Compound	Symmetry	System	Method	Remark	Result
the reaction CH3C(N)NCO* → CH3CN* + NCO* on Cu(111)	-	-	RPBE//rev-vdW-DF2	-	Ea from the adsorbed reactant 0.62 eV
pristine AlN(10-10)	-	surface Al atom (bonded to 3 N, and to S of the adsorbate; 0.1 Å below the adsorbate-free surface's top heavy atom) beside intact adsorbed EtSH, surface coverage 1.08 nm⁻²	PBEsol ΔSCF on r2SCAN+rVV10 geometries	its lab check passed, but had no case like this; at best metastable, as a reacted form is lower	Al 2p3/2 core-level shift with respect to the substrate line 0.38 eV
process e⁻ + AsH(NH₂) → AsH + NH₂⁻ (dissociative attachment, gas phase)	-	-	ωB97M-V//ωB97X-D3(BJ)	not checked against measurements	Eth (thermochemical, 0 K) 2.09 eV
chlorinated monoclinic HfO2(-111), with 2.3 terminal Cl and 6.9 bridging Cl per nm²	-	surface Cl atom (bonded to 3 Hf; 1.0 Å below the surface's top heavy atom; one of 3 alike)	r2SCAN+rVV10	-	length of the shortest chlorine–hafnium bond 2.50 Å; d_max(Cl–Hf) 2.73 Å
brookite TiO₂ supercell of 16 formula units with 1 Ti replaced by Ba and 1 O removed	-	most stable arrangement identified, cell fully relaxed at 0 GPa	r2SCAN+rVV10	this method missed its lab check; the rutile cell is partly reconstructed; the rutile cell can't hold a distortion that may lower it; the brookite cell is partly reconstructed; these methods wrongly put other TiO2 phases below rutile; the brookite cell's phonons weren't tested	total-energy difference (this phase minus rutile) -40.7 meV per formula unit
amorphous In-Zn oxide (In:Zn = 1:2)	-	H atom (neighbours Zn at 1.77 Å (which has 4 O), Zn at 1.81 Å (5 O), Zn at 1.94 Å (4 O); nearest O at 2.25 and 2.30 Å) with the most spin in its sphere at interstitial H (charge 0; as H on metal; nearest metals Zn at 1.8 Å, Zn at 1.8 Å, Zn at 1.9 Å, Zn at 2.8 Å and In at 3.2 Å)	LAK on r2SCAN geometries	a learned potential made the glass; this form is never the stable one in HSE06	Fermi contact term of the ¹H hyperfine interaction 729 MHz; principal value of A(¹H) with the smallest magnitude 728 MHz; ¹H A-tensor principal value (middle by absolute value) 730 MHz; principal ¹H hyperfine coupling constant of greatest magnitude 731 MHz
anatase TiO₂	-	H at an interstitial site neighboring Mg at the Ti position, charge-state-specific ground-state geometry	DFT (r2SCAN)	not checked against measurements	V_rel (q = -1, EF = VBM) 4.4 Å^3; Ω_rel for q = -1 with EF at the conduction-band minimum 4.9 Å^3; sensitivity of the defect formation energy to biaxial tensile strain in the (001) plane, charge state -1, electron chemical potential at the VBM -151 meV/%; minimum ∂E_form/∂ε over orientations, uniaxial tension along [100] with lateral relaxation, charge state -1, Fermi level at Ev -87 meV/%; max ∂E_form/∂ε for [100] uniaxial stress, tension positive, maximum taken over orientations, charge state q = -1, εF = VBM -35 meV/%
SiH2I2 adsorbed on bare β-Ga2O3(010)	-	coverage 0.73 per nm², intact	ωB97M-V//r2SCAN+rVV10	not checked against measurements; partly dissociated, with a bond stretched by over 18%; the surface is metastable, as it has a lower form; at best metastable, as a reacted form is lower in r2SCAN+rVV10	Ead (negative values indicate attraction to the surface) -2.01 eV
amorphous Si₃N₄ with 4.3 NH₂ and 4.3 NH per 100 Å² of surface	-	reaction Ru(tmm)(CO)3 → Ru(tmm)(CO)2* + CO (Ru(tmm)(CO)3 = tricarbonyl(trimethylenemethane)ruthenium) at a full inhibitor layer of acetic acid (bound by AcOH + NH2* → C2H3O2* + NH3; 4.3 per nm²), less one molecule per cell,, cell footprint 1.16 nm², gas pressure set to 10 Pa	transition-state theory on HSE06-D3(BJ)//r2SCAN+rVV10	not checked against measurements; its edge-sharing tetrahedra may be unusually reactive; one patch of a glass that a learned potential made; the slab has a lower form; with estimated vibrations	Arrhenius activation energy of the reaction from the adsorbed state at 250 °C 1.76 eV; log10(k/s⁻¹) from the adsorbed state at 250 °C -3.5; log10 of the back-reaction rate constant in s⁻¹ at 250 °C 7.2; log10 γ (γ = reaction probability per collision) at 250 °C -15.8
dehydrated a-SiO₂ surface carrying free OH groups (1.4 per nm²) alongside strained, exposed Si atoms	-	Al atom (bonded to 2 C, and to O of the surface) of intact adsorbed AlMe3, surface coverage 0.69 nm⁻²	r2SCAN ΔSCF on r2SCAN+rVV10 geometries	not checked against measurements; one small patch, and a learned potential made the glass; the surface is metastable, as it has a lower form; partly dissociated, with a bond stretched by over 18%; at best metastable, as a reacted form is lower	ΔBE(Al 2p3/2) vs. Al bonded to 3 C in AlMe3(g) 0.91 eV; initial-state part of the Al 2p3/2 shift (relative to Al bonded to 3 C in gaseous AlMe3) 1.68 eV; final-state (screening) part of the Al 2p3/2 shift (relative to Al bonded to 3 C in gaseous AlMe3) -0.77 eV
Si(100)-(2×1), with one H on each dimer atom	-	reaction Si-H* + MoOCl4 → Si-(MoOCl4·H)*, 1.18 nm² cell	rev-vdW-DF2//r2SCAN+rVV10	r2SCAN+rVV10 missed its lab check on barriers; an electron probably moves on adsorption; its electronic state is in doubt	energy barrier with respect to the adsorbed state 0.73 eV
monoclinic (P21/c) ZrO2 with Al on 3.12% of the cation sites and F on 1.56% of the anion sites	-	stress-free, one quasi-random Zr31AlO63F cell	r2SCAN+rVV10	not checked against measurements	energy above the polar orthorhombic phase (Pca2_1) -31.8 meV per formula unit
an isolated pair of neutral F and Zr atoms	-	lowest electronic state found, relative to the separate atoms	scalar-relativistic r2SCAN	not checked against measurements	interatomic potential at 0.45 Å 996.8 eV; interatomic potential at 0.5 Å 744.3 eV; interatomic potential at 0.6 Å 424.2 eV; interatomic potential at 0.7 Å 239.7 eV
SbOCl⁻ formation by electron attachment to gas-phase SbOCl₂ with loss of a neutral chlorine atom	-	-	B2GP-PLYP-D3(BJ)//ωB97X-D3(BJ)	not checked against measurements	Eth (thermochemical, 0 K) -0.37 eV
second intermediate in the aqueous cleavage of the Si-O bond of Si(OH)F2-OSiH3 (a cluster model of SiO2) by HF with acetic acid	-	3 further explicit waters, etchant at 1 mol/L, its parts already together, associative path; at this point: adduct	B3LYP-D4/C-PCM	-	Si–O distance to the leaving group 1.901 Å
the gas-phase dissociative electron attachment e⁻ + TiCl3(NCO) → TiCl3⁻ + NCO	-	-	r2SCAN-D4//ωB97X-D3(BJ)	not checked against measurements	Eth (thermochemical, 0 K) 2.39 eV
Ca-doped monoclinic ZrO₂ (P21/c) with Ca on 3.12% of cation sites and charge-compensating vacancies on 1.56% of O sites	-	0 GPa, Zr₃₁CaO₆₃ quasirandom supercell, single configuration	DFT-LDA	not checked against measurements	energy above the polar orthorhombic phase (Pca2_1) -33.6 meV per formula unit
HfO₂:Mg (Pca2₁, 3.12% cation-site substitution, 1.56% of O sites vacant for charge balance)	-	(001) film, equibiaxial strain 0%, one SQS realization, cell contents Hf₃₁MgO₆₃	r2SCAN+rVV10	not checked against measurements	lattice constant a 5.223 Å; b-axis lattice constant 5.015 Å; c 5.055 Å
Hf(MeCp)2Me(OMe) adsorbed on bare Ru(0001)	-	not dissociated, surface concentration 0.63E14 cm-2	r2SCAN+rVV10	partly dissociated, with a bond stretched by over 18%; at best metastable, as a reacted form is lower in r2SCAN+rVV10	surface deformation energy 0.16 eV; deformation energy of the adsorbate 1.74 eV; interaction energy of the deformed adsorbate and surface -4.12 eV; nonlocal correlation contribution to the adsorption energy (dispersion) -1.13 eV
neutral W atom interacting with a second neutral W atom in vacuum	-	state: lowest found, ratio: interaction energy / unscreened nuclear repulsion energy	scalar-relativistic r2SCAN	not checked against measurements; lacks spin-orbit coupling, which matters here	Coulomb screening factor for atoms 1.1 Å apart 0.00217; Coulomb screening factor for atoms 1.2 Å apart 0.00140; Coulomb screening factor for atoms 1.3 Å apart 0.000869; Coulomb screening factor for atoms 1.4 Å apart 0.000512; Coulomb screening factor for atoms 1.5 Å apart 0.000274; Coulomb screening factor for atoms 1.6 Å apart 0.000118
amorphous HfF₄ (a-HfF₄)	-	reaction Hf(CH3)* + 3 F* → Hf vacancy + HfF3(CH3)(g) at a top Hf atom (originally bonded to 6 F), simulation cell with a 1.39 nm² cross-section parallel to the surface	ωB97M-V//r2SCAN+rVV10	not checked against measurements; one site of one small amorphous model	etch product desorption energy 2.99 eV
a free-standing (001) film of 6 cation layers cut from polar orthorhombic (Pca21) HfO2	-	polar axis c, 1×2 cell, with 2 × (OH⁻ added on the positive face and H⁺ added on the negative face), doped with 1 Ta for Hf and 1 N for O per 52 Å² cell, dopants in the outermost cation layer at the polarization's positive face	r2SCAN+rVV10	not checked against measurements; includes a lasting rearrangement of the host	solution energy (taking up monoclinic TaON and giving off monoclinic HfO2) -0.716 eV per Ta
amorphous InGaZnO4 (cooled at 270 K/ps)	-	defect-free, quenched sample 1	r2SCAN ΔSCF	such values missed their lab check; a learned potential made the glass	change in the site-averaged binding-energy spacing ΔEB(O 1s − In 3d) on going from crystalline In₂O₃ to the sample 0.11 eV; change in the average O 1s − Ga 2p binding energy difference relative to crystalline β-Ga₂O₃ -0.28 eV; change in the site-averaged binding-energy spacing ΔEB(O 1s − Zn 2p) on going from crystalline ZnO to the sample -0.38 eV
gas-phase dissociative ionization e⁻ + ZnCl(hmds) → ZnCl⁺ + hmds + 2 e⁻	-	hmds: bis(trimethylsilyl)amido	r2SCAN-D4//ωB97X-D3(BJ)	not checked against measurements	Eth (thermochemical, 0 K) 12.88 eV
bare Mo(110)	-	C atom (in C8H10O2Ru; bonded to 3 C and Ru; one of 2 alike) of the adsorbed product of the step Ru(dmbd)(CO)3 → Ru(dmbd)(CO)2* + CO* (dmbd = 2,3-dimethylbutadiene), coverage 0.89 per nm²	r2SCAN ΔSCF on r2SCAN+rVV10 geometries	not checked against measurements; the product may have lower forms; a charge-transfer final state, so the main line may lie higher	core-level C 1s binding-energy shift (relative to C bonded to 3 C and Ru in gaseous Ru(dmbd)(CO)3, after adding the adsorbate-free surface's work function) -1.73 eV; final-state (screening) part of the C 1s shift (relative to C bonded to 3 C and Ru in gaseous Ru(dmbd)(CO)3, after adding the adsorbate-free surface's work function) -2.04 eV
He–Hf pair (neutral atoms, isolated)	-	lowest-energy spin-unrestricted solution found	scalar-relativistic ωB97M-V	unlike r2SCAN's	twice the total spin projection (2S_z) at 0.1 Å 4; twice the total spin projection (2S_z) at 0.125 Å 4; twice the total spin projection (2S_z) at 0.15 Å 4; twice the total spin projection (2S_z) at 0.2 Å 4; twice the total spin projection (2S_z) at 0.4 Å 2
gas-phase dissociative ionization e⁻ + AlH2(SMe) → AlH2 + SMe⁺ + 2 e⁻	-	-	r2SCAN-D4//ωB97X-D3(BJ)	not checked against measurements	Eth (thermochemical, 0 K) 12.81 eV
reaction ZnH(NiPr₂)(g) + e⁻ → Zn(NiPr₂)⁺(g) + H(g) + 2e⁻	-	-	ωB97M-V//ωB97X-D3(BJ)	not checked against measurements; a ground state's spin is unsure	Eth (thermochemical, 0 K) 10.52 eV
aqueous C₆H₁₀N₃O₂⁺ ion	-	singlet, protonated at amine N and ring N ×2; ligand, in any protonation state: L-histidinate	B3LYP-D4/C-PCM with 12 explicit outer waters	-	average number of hydrogen bonds donated to outer-sphere water molecules 4; avg. no. of H-bonds accepted from outer H₂O 3.7
cubic SrTiO3	Pm-3m	Fe on Sr's site	r2SCAN with HSE06 band edges	a further charge may be stable; this method missed its lab check	most positive stable charge state 2 e; q_min (lowest stable charge state) -1 e
the gas-phase reaction CH2Cl2 → CH2Cl + Cl	-	-	a collision-limit estimate on PBE0-D3(BJ)	not checked against measurements	upper-limit estimate of log10(k∞ / s⁻¹) at T = 200 °C -18.5; upper-limit estimate of log10(k∞ / s⁻¹) at T = 300 °C -12.2; upper-limit estimate of log10(k∞ / s⁻¹) at T = 400 °C -7.8
HfO₂ on the In-terminated InP(001) surface	-	O atom (bonded to 3 Hf at 2.04 to 2.09 Å; 5.0 Å into the amorphous HfO2 from the interface) in a stack	r2SCAN ΔSCF on HSE06 geometries	atoms' shifts narrowly missed their lab check; one small model of the interface	O 1s BE shift (reference: mean peak position inside the amorphous HfO₂ film) -0.05 eV